Compound & Space group & Case & Functional & Remark & Result \\
\hline
PtCuAl4 & I422 & neutral Cu vacancy, 24-atom cell & DFT (r2SCAN) & - & density of states within about 0.4 eV of the Fermi level 0.376 states/eV per atom \\
hafnium zirconium titanium nitride HfZrTi$_{4}$N$_{6}$ & #2 & $\mathrm{Va_{Ti}}^{×}$ center (site 1 of 2), 24-atom cell & DFT (PBEsol) & doubtful: it relaxed to a cell whose proportions differ from the given one's by over 8% & density of states within about 0.4 eV of the Fermi level 0.334 states/eV per atom \\
gallium carbide Ga$_{4}$C & #166 & - & DFT (PBE) & - & density of states within about 0.4 eV of the Fermi level 0.287 states/eV per atom \\
PbSi$_{2}$Ge$_{3}$ & #156 & $\mathrm{Ge_{i}}^{×}$ center, 24-atom cell & AM05 & - & density of states within about 0.4 eV of the Fermi level 0.217 states/eV per atom \\
ordered Sn$_{0.5}$GeSi$_{5.5}$C & #8 & - & DFT (PBE) & - & density of states within about 0.4 eV of the Fermi level 0.152 states/eV per atom; energy of mixing from Ge3Si11C2 and Sn3Si11C2 in the Cm structure 22.89 meV/atom \\
Rb-Bi compound RbBi$_{2}$ & #141 & - & PBE+D4 & - & density of states within about 0.4 eV of the Fermi level 0.541 states/eV per atom \\
VNbO4 & Imm2 & - & DFT (PBEsol) & - & density of states within about 0.4 eV of the Fermi level 0.306 states/eV per atom; spin polarisation near the Fermi level 63.80 %; largest spin moment on one atom 1.149 μB \\
tantalum tungsten molybdenum phosphide TaWMo$_{2}$P$_{4}$ & #38 & $\mathrm{Va_{Mo}}^{×}$ center (site 1 of 2), 24-atom cell & DFT (PBEsol) & - & density of states within about 0.4 eV of the Fermi level 0.335 states/eV per atom \\
La-Cu-Ga compound LaCuGa$_{3}$ & #107 & $\mathrm{Va_{Ga}}^{×}$ center (5-fold site), 25-atom cell & optB88-vdW & - & density of states within about 0.4 eV of the Fermi level 0.416 states/eV per atom \\
Hf-Fe compound HfFe$_{2}$ & #227 & - & DFT (PBEsol) & - & density of states within about 0.4 eV of the Fermi level 0.828 states/eV per atom; spin polarisation near the Fermi level -8.06 %; largest spin moment on one atom 1.825 μB \\
CSi$_{7}$ & #115 & $\mathrm{Si_{C}}^{×}$ center, 32-atom cell & DFT (PBE) & - & density of states within about 0.4 eV of the Fermi level 0.067 states/eV per atom \\
TiHfCN & #160 & $\mathrm{Va_{Ti}}^{×}$ center, 28-atom cell & optB88-vdW & - & density of states within about 0.4 eV of the Fermi level 0.195 states/eV per atom \\
titanium vanadium molybdenum nitride Ti$_{4}$V$_{3}$MoN$_{4}$ & #25 & $\mathrm{S_{N}}$ center (site 2 of 4), 25% S & LAK & - & density of states within about 0.4 eV of the Fermi level 0.709 states/eV per atom \\
hafnium niobium sulfide HfNb$_{3}$S$_{8}$ & #164 & - & PBE+D3(BJ) & - & density of states within about 0.4 eV of the Fermi level 0.458 states/eV per atom \\
hcp Y & P63/mmc & - & DFT (PBEsol) & - & density of states within about 0.4 eV of the Fermi level 1.657 states/eV per atom \\
Te2MoO9 & Cmmm & - & RPBE & doubtful & density of states within about 0.4 eV of the Fermi level 0.163 states/eV per atom \\